{"compound": "BaBiIO6", "space_group": "P312", "method": "r²SCAN", "volume [Å³ per atom]": 17.5}
{"compound": "Sr3In2Si2", "space_group": "Immm", "method": "r²SCAN", "volume [Å³ per atom]": 30.2}
{"compound": "NbNiPd2", "space_group": "Pmmn", "method": "r²SCAN", "volume [Å³ per atom]": 14.3}
{"compound": "Ag3CrCl7", "space_group": "Cm", "method": "r²SCAN+U+rVV10", "volume [Å³ per atom]": 23.9}